HSE06 + one-dimensional multiphonon theory run on diamond cubic Si (Fd-3m), interstitial N next to interstitial O, net spin 0 μB at charge +1 and 1 μB at charge 0 (remark: one charge is never the lowest (negative U); one vibration describes it poorly; such values missed their lab check badly, and real capture can be far faster) finished: hole trapping cross-section at room temperature, direct multiphonon mechanism, trap charge 0 before capture = 3.5e-18 cm², hole trapping cross-section at 150 K, direct multiphonon mechanism, trap charge 0 before capture = 5.6e-19 cm², hole trapping cross-section at 450 K, direct multiphonon mechanism, trap charge 0 before capture = 1.4e-17 cm², Cp (300 K, direct multiphonon capture, defect charge q = 0 before capture) = 5.5e-11 cm³/s, apparent activation energy Eσ for hole capture at charge 0, from the cross-section near 300 K = 0.08 eV
HSE06 + one-dimensional multiphonon theory run on alpha-aluminium oxide (R-3c, #167), platinum-on-aluminum substitution, N↑ − N↓ equivalent to 1 μB at q = -2 and 0 μB at q = -3 (remark: one charge is never the lowest (negative U); depends on where the coupling is taken; such values missed their lab check badly, and real capture can be far faster) finished: direct multiphonon electron capture cross-section at room temperature, charge state -2 = 3.6e-21 cm², direct multiphonon electron capture cross-section at 150 K, charge state -2 = 2.3e-22 cm², direct multiphonon electron capture cross-section at 450 K, charge state -2 = 1.3e-20 cm², electron capture coefficient Cn at room temperature by direct multiphonon capture, initial charge state -2 = 6.8e-14 cm³/s, Eσ for electron capture near 300 K, initial charge state q = -2 = 0.09 eV
r2SCAN + one-dimensional multiphonon theory with HSE06 coupling run on wurtzite GaN (P63mc), As on N's site next to F on N's site, net spin 0 μB at charge +2 and 1 μB at charge +1, in a metastable form at charge +2 (remark: one charge is never the lowest (negative U); such values missed their lab check badly, and real capture can be far faster) finished: hole trapping cross-section at room temperature, direct multiphonon mechanism, trap charge +1 before capture = 1.1e-18 cm²
r2SCAN + one-dimensional multiphonon theory with HSE06 coupling run on wurtzite AlN (P63mc), Se on N's site, net spin 0 μB at charge +1 and 1 μB at charge 0 (remark: from an extrapolated curve; such values missed their lab check badly, and real capture can be far faster) finished: direct multiphonon electron capture cross-section at room temperature, charge state +1 = 6.2e-15 cm²
HSE06 + one-dimensional multiphonon theory run on m-hafnium dioxide, fluorine-on-oxygen substitution next to a vacant oxygen site, at O sites with 4 Hf neighbors (average 2.20 Å) and 3 Hf neighbors (average 2.08 Å), spin moment 1 μB in the 0 charge state and 0 μB in the -1 charge state (remark: such values missed their lab check badly, and real capture can be far faster) finished: direct multiphonon electron capture cross-section at room temperature, charge state 0 = 8e-15 cm², direct multiphonon electron capture cross-section at 450 K, charge state 0 = 7e-15 cm², electron capture coefficient Cn at room temperature by direct multiphonon capture, initial charge state 0 = 7.5e-08 cm³/s, Eσ for electron capture near 300 K, initial charge state q = 0 = -0.01 eV
HISS + one-dimensional multiphonon theory with HSE06 coupling run on 4H-carborundum, magnesium-on-silicon substitution next to a titanium-on-silicon substitution, Si_h–Si_k site pair, M(q = +1) = 3 μ_B, M(q = 0) = 2 μ_B (remark: the spin is unsure; the pair isn't bound at some charges; such values missed their lab check badly, and real capture can be far faster) finished: hole trapping cross-section at room temperature, direct multiphonon mechanism, trap charge 0 before capture = 3.6e-16 cm²